First-principles data

Compound	Symmetry	Theory	Density of states N(E) averaged over approximately E_F ± 0.4 eV [states/eV per atom]
PdNiIn2	#225	HSE06	0.311
Y6Ag6Al15Ge	P1	PBEsol	0.380